Computed values

SrZn2F6 (space group C2/m, no. 12), biaxially strained by -1.2% in the (001) plane by r2SCAN -> maximum distance from Zn to its first-shell neighbors 2.126 Å, strain perpendicular to the (001) plane 1.268 %
Cu4ZnAl (space group C2/m, no. 12), biaxially strained by -1.5% in the (100) plane by PBEsol -> maximum distance from Zn to its first-shell neighbors 2.662 Å, strain perpendicular to the (100) plane 1.700 %
copper zinc silicon sulfide (space group Pmn21, no. 31), +2.25% uniaxial strain parallel to [001] by r2SCAN -> maximum distance from Zn to its first-shell neighbors 2.369 Å, ⟨ε⊥⟩ -0.540 %
SrCaY2Au4Zn4 (space group C2/m, no. 12), biaxially strained by +2.4% in the (001) plane by r2SCAN -> maximum distance from Zn to its first-shell neighbors 2.642 Å, strain perpendicular to the (001) plane -2.190 %
Cd4Zn2Se2Te3S (space group P1, no. 1) by HSE06 -> maximum distance from Zn to its first-shell neighbors 2.690 Å
HfCoZn (space group Cmcm, no. 63) by r2SCAN -> maximum distance from Zn to its first-shell neighbors 2.513 Å
ZnV2O6 (space group C2), +1.8% shear strain between [010] and [001] by PBEsol (remark: doubtful) -> maximum distance from Zn to its first-shell neighbors 1.956 Å
Mg2Zn2S3Te (space group Amm2, no. 38), -1.2% uniaxial strain parallel to [010] by r2SCAN -> maximum distance from Zn to its first-shell neighbors 2.580 Å, ⟨ε⊥⟩ 0.376 %